Calculated properties

* tetragonal AgCu₂TeSe₄ (I4̄2m): r²SCAN+rVV10 Bader volume averaged over Ag sites 23.0 Å3, Bader volume averaged over Cu sites 14.9 Å3, Bader volume averaged over Te sites 29.0 Å3, Bader volume averaged over Se sites 28.1 Å3
* Ta3W3Mo2 (Immm): r²SCAN Bader volume averaged over Ta sites 14.7 Å3, Bader volume averaged over W sites 18.5 Å3, Bader volume averaged over Mo sites 16.2 Å3
* monoclinic LaMg₃Ni₂ (C2/m): r²SCAN Bader volume averaged over La sites 24.8 Å3, Bader volume averaged over Mg sites 9.0 Å3, Bader volume averaged over Ni sites 34.9 Å3
* monoclinic Na₄CdH₆ (Cc): r²SCAN Bader volume averaged over Na sites 10.9 Å3, Bader volume averaged over Cd sites 25.8 Å3, Bader volume averaged over H sites 18.1 Å3